At the DD-PBE0 on HSE06 geometries level, S on O's site next to Ta on Hf's site in monoclinic HfO2 in P21/c (charge 0, spin 1/2, on the O site with 3 Hf at a mean 2.08 Å, about C1 symmetry, nucleus: O with 2 Hf at 2.06 to 2.08 Å and 1 Ta at 2.10 Å, 2.1 Å from the atom with the most spin) shows an isotropic ¹⁷O hyperfine coupling a of 2.44 MHz, an axial ¹⁷O hyperfine coupling b (A∥ = a + 2b) of -4.31 MHz and a net spin on the atom (in its Voronoi cell) of 0.046 electrons.